* calcium thiosilicate (Ca2SiS4) (Fddd), (010) face, 11.9 Å slab: PBEsol electron affinity 3.28 eV
* Y2HfRh2(100) surface (P4/mbm), 10.4 Å slab: vdW-DF-cx work function 2.65 eV
* TaMnPt2 (I4/mmm): PBEsol net magnetic moment 0.68 μB per atom
* Sc2SbSe (P-6m2), tin replacing antimony (SnSb), 1-in-12 replacement: HSE06 substitution energy 1.05 eV